DFT results

Calculations on CaFeOSe (Cmc21) with r²SCAN yield a magnetic moment per atom of 0.00 Bohr magnetons per atom.